Computed values

gallium monosulfide (GaS) (Pnnm), Se_{S}, 1-in-16 replacement; r2SCAN; computed widest gap in the density of states around EF 2.083 eV; computed E_LUMO − E_HOMO 2.083 eV; vs expt.: undoped GaS (P63/mmc): band gap 2.5 eV
Ca₄O₆Pd (R-3c), Mg_{Ca} (6-fold site), 1-in-16 replacement; GW (G0W0@r2SCAN); computed widest gap in the density of states around EF 3.976 eV; computed E_LUMO − E_HOMO 3.976 eV
Cu2CoSnSe4 (I-42m), Pb substituting for Cu, 1 in 8; HSE12s; computed widest gap in the density of states around EF 0.286 eV; computed E_LUMO − E_HOMO 0.000 eV
AsBa₂HgSb (P-1), neutral v_{Ba} (8-fold site), supercell size: 30 atoms; M05-2X; computed widest gap in the density of states around EF 1.488 eV; computed E_LUMO − E_HOMO 0.000 eV
NbO₁₀TaV₂ (P1), neutral Va_{V} (5-fold site), supercell size: 28 atoms; DD-RSH-CAM (remark: doubtful); computed widest gap in the density of states around EF 4.256 eV; computed E_LUMO − E_HOMO 4.256 eV; total magnetization of the cell 1 Bohr magnetons; highest spin magnetic moment among all atomic sites 0.886 Bohr magnetons
double perovskite Ba₂MgO₆U, Sr_{Ba}, 1-in-8 replacement; HSEsol+SOC; computed widest gap in the density of states around EF 3.678 eV; computed E_LUMO − E_HOMO 3.678 eV
MgO₈Zn₇ (Cm), neutral v_{O} (site 8 of 8), supercell size: 32 atoms; DD-RSH-CAM; computed widest gap in the density of states around EF 3.236 eV; computed E_LUMO − E_HOMO 3.236 eV
HgS₈Zn₇ (P3m1), neutral v_{Zn} (site 2 of 7), supercell size: 48 atoms; HSE06; computed widest gap in the density of states around EF 1.799 eV; computed E_LUMO − E_HOMO 0.000 eV
Cu₂F₂SSeSr₂ (P4mm); HSE06; computed widest gap in the density of states around EF 2.670 eV; computed E_LUMO − E_HOMO 2.670 eV
Re2SSeTe2, Po substituting for S in a sheet, 1 in 6; HISS (remark: doubtful: the cell isn't fully relaxed); computed widest gap in the density of states around EF 1.865 eV; computed E_LUMO − E_HOMO 1.865 eV
Cl₆MnNaTl₂ (I4/m), neutral Tlᵢ, supercell size: 30 atoms; r2SCAN50 (remark: doubtful: the moment doesn't fit the electron count, so bands are partly filled on this k-mesh); computed widest gap in the density of states around EF 1.315 eV; computed E_LUMO − E_HOMO 0.000 eV; total magnetization of the cell 14 Bohr magnetons; highest spin magnetic moment among all atomic sites 4.626 Bohr magnetons
Cd₃S₃SeZn (Cm); r2SCAN; computed widest gap in the density of states around EF 1.421 eV; computed E_LUMO − E_HOMO 1.421 eV
Be₂MgP₂ (P-3m1); HSE06; computed widest gap in the density of states around EF 1.274 eV; computed E_LUMO − E_HOMO 1.274 eV
La₂Lu₃O₉Y (P3m1), Ba_{Lu} (site 2 of 3), 1-in-9 replacement; r2SCAN; computed widest gap in the density of states around EF 4.158 eV; computed E_LUMO − E_HOMO 0.000 eV
Cs₂F₅KOZr (I4mm), neutral v_{F} (6-fold site), supercell size: 30 atoms; HSE06; computed widest gap in the density of states around EF 4.326 eV; computed E_LUMO − E_HOMO 0.000 eV
H8CdCuO4Cl4 (P-1); DD-RSH-CAM (remark: doubtful); computed widest gap in the density of states around EF 6.481 eV